[PBEsol] IrMn7 (Fm-3m, no. 225), -0.5% [001] uniaxial strain (remark: doubtful): net magnetic moment μ = 0.00 μ_B/atom